Computed values

Compound & Symmetry & Case & Method & Remark & Result \\
\hline
clean (111) surface of copper & - & reaction C6H4N3* + H2O → benzotriazole + OH* at a full inhibitor layer of benzotriazole (bound by benzotriazole → C6H4N3* + ½ H2; 4.7 per nm²), A = 1.48 nm² per cell & r2SCAN+rVV10 & - & partial charge of the reacting O atom at the transition state from Bader analysis -1.21 e; partial charge of the reacting H atom at the transition state from Bader analysis 0.60 e \\
monoclinic ZrO2 & P21/c & Cl on O's site next to N on O's site, in its lowest form at each charge & r2SCAN meta-GGA & not checked against measurements & defect relaxation volume for q = 0 4.6 Å^3; rate of change of formation energy with (001) in-plane biaxial tensile strain at charge 0 -254 meV/%; dE_f/dε (uniaxial stress ∥ [100], tensile ε > 0, q = 0) -20 meV/% \\
dissociative ionization of gaseous WOBr4 into WBr4 + O⁺ + 2 e⁻ by electron impact & - & - & ωB97M-V//ωB97X-D3(BJ) & not checked against measurements & thermochemical threshold at 0 K 19.40 eV \\
hydrogen interstitial in a-InGaZnO$_4$ & - & independent structural model 3 with 168 atoms & r2SCAN + transition-state theory & a learned potential made the glass; the activation energy is too high, to judge by measurements & log₁₀ D$_q$ (cm² s⁻¹), q = +1, at 100 °C -19.5; log₁₀ D$_q$ (cm² s⁻¹), q = +1, at 200 °C -15.7; log₁₀ D$_q$ (cm² s⁻¹), q = +1, at 300 °C -13.2; log₁₀ D$_q$ (cm² s⁻¹), q = +1, at 400 °C -11.5 \\
the gas-phase ion-pair formation e⁻ + BHEt2 → BHEt⁺ + C2H5⁻ + e⁻ & - & - & CCSD(T)//ωB97X-D3(BJ) & not checked against measurements & thermochemical threshold at 0 K 11.37 eV \\
amorphous HfO$_2$ with 6.7 OH/nm² & - & reaction O-H* + Ru(EtCp)2 → O-Ru(EtCp)* + EtCpH (Ru(EtCp)2 = bis(ethylcyclopentadienyl)ruthenium) at a full inhibitor layer of butanethiol (bound by BuSH + OH* → C4H9S* + H2O; 3.3 per nm²), less one molecule per cell,, surface cell area 1.19 nm², p = 10 Pa & transition-state theory on optB88-vdW//r2SCAN+rVV10 & not checked against measurements; a lower path may exist; one patch of a glass that a learned potential made; the product can fall back, so it assumes a further step that takes 1 s; with estimated vibrations & log10 of the net rate per site in s⁻¹ at 150 °C, ignoring competing reactions -15.4; log10 of the net rate per site in s⁻¹ at 250 °C, ignoring competing reactions -12.6; log10 of the net rate per site in s⁻¹ at 350 °C, ignoring competing reactions -10.0 \\
N/Ge(100), coverage 3.1 N nm⁻², adsorbed on the clean p(2×2) buckled-dimer reconstruction & - & surface area of 1.28 nm² per cell & HSE06//r2SCAN+rVV10 & a rebuilt layer, which a real surface needn't reach; r2SCAN+rVV10 missed its lab check on level shifts & change in the vacuum level from the unmodified surface, with potentials aligned deep in the slab -0.06 eV \\
adsorbate-free Si(100)-p(2×2) with tilted Si–Si dimers & - & etch step SOCl2(g) → Cl (on 1 Si) + SOCl (on 1 Si) (SOCl2 breaking its S-Cl bond), simulation cell of 1.18 nm² & r2SCAN+rVV10 & - & ZPE correction to the reactant adsorption energy 0.02 eV; change in zero-point energy from the separated reactants to the product 0.03 eV \\
HfCp2Me2 adsorbed on amorphous SiO2 with 2.1 OSiMe3 and 2.1 OH per nm² & - & non-dissociative adsorption, θ = 0.69 nm⁻² & HSE06-D3//r2SCAN+rVV10 & not checked against measurements; one small patch, and a learned potential made the glass; the surface is metastable, as it has a lower form & ΔE$_{ads}$ (negative means binding) -0.90 eV \\
4H-carborundum & - & Te at the C position, 4H polytype, quasicubic carbon site, +2 charge state, defect density 1 × 10²⁰ cm⁻³, without phonon-electron scattering & PBEsol (partly with r2SCAN force constants) + T-matrix and Boltzmann transport & the same calculation in r2SCAN missed its lab check on dopants that give free carriers; from a small supercell, whose images affect the defect strongly & avg. phonon-defect scattering rate (ΔM only, f = 2 THz) 1.9 ns⁻¹; avg. phonon-defect scattering rate (ΔM only, f = 3 THz) 18 ns⁻¹; avg. phonon-defect scattering rate (ΔM only, f = 4 THz) 170 ns⁻¹; avg. phonon-defect scattering rate (ΔM only, f = 6 THz) 200 ns⁻¹; avg. phonon-defect scattering rate (ΔM only, f = 8 THz) 67 ns⁻¹; avg. phonon-defect scattering rate (ΔM only, f = 12 THz) 81 ns⁻¹ \\
Si-N bond breaking by OH⁻(aq) in SiCN modeled as a Si(NH$_2$)$_3$-N(CH$_3$)$_2$ cluster & - & explicit solvation by 3 further H2O, 1 mol dm⁻³ etchant, by an associative mechanism & ωB97M-V/SMD//B3LYP-D4 & this method missed its lab check & electronic energy ΔE of the product complex referenced to the free reactants -114.0 kJ/mol \\
CH$_3$CNHCH$_3$ adsorbed on NiSi(111) exposing both Ni and Si atoms & - & - & optB88-vdW//rev-vdW-DF2 & the same calculation in rev-vdW-DF2 missed its lab check & formation energy relative to CH$_4$(g), NH$_3$(g) and H$_2$(g) 1.61 eV \\
MoO(CH$_2$CHCH$_2$) on O-precovered Mo(110) (10.7 O/nm²) & - & in-plane cell area 1.12 nm² & RPBE//rev-vdW-DF2 & the same calculation in rev-vdW-DF2 missed its lab check on clean surfaces; the layer rearranges into a higher form than its reference, and a lower one may exist; the layer has a lower arrangement that the search missed & formation energy (reference phases: Mo(s), CH$_4$(g), H$_2$O(g), H$_2$(g)) 3.66 eV; coverage-induced change in adsorption energy from the clean surface (positive if weaker) 1.65 eV \\
amorphous indium gallium zinc oxide with an atomic ratio of In:Ga:Zn = 2:1:2 & - & metal with a share of the trapped electrons at an O vacancy holding one H (charge -1; with two electrons trapped on metals) & HSE06 ΔSCF on r2SCAN geometries & not checked against measurements; a learned potential made the glass; without the cell's charged background, about 0.2 eV higher per unit of positive charge; some sites may ionize in a larger cell; some sites aren't minima in HSE06; some sites include a lasting rearrangement of the glass; most sites are probably less stable than at charge +1 & In 3d binding energy minus its mean value in the defect-free film (averaged over 10 In sites) -0.38 eV; min. ΔBE(In 3d) (10 In sites, vs. mean In BE of the defect-free film) -0.85 eV; In 3d binding energy minus its mean over In atoms in the defect-free film, highest of 10 sites where the atom in question is In -0.06 eV \\
bare (111) facet of Cu$_2$O & - & reaction Cu(hfac)* + H* (on O) → Cu vacancy holding 1 H + Cu(hfac)(g) at a top Cu atom (originally bonded to 1 O), surface area of 1.24 nm² per cell & rev-vdW-DF2//r2SCAN+rVV10 & not checked against measurements; its electronic state is in doubt & energy change on desorption of the etch product 2.55 eV \\
aqueous conversion of [Ce(C5H7O2)(H2O)7]²⁺ (tricapped trigonal prismatic, doublet, ligand bound by 2 carbonyl O) to [Ce(C5H7O2)(H2O)6]²⁺ (square antiprismatic, doublet, ligand bound by 2 carbonyl O) & - & balanced by liquid water; ligand, in any protonation state: acetylacetonate & ωB97M-V/SMD//B3LYP-D4 with no outer waters & not checked against measurements & standard Gibbs energy difference (products − reactants) at 25 °C 5.9 kJ/mol \\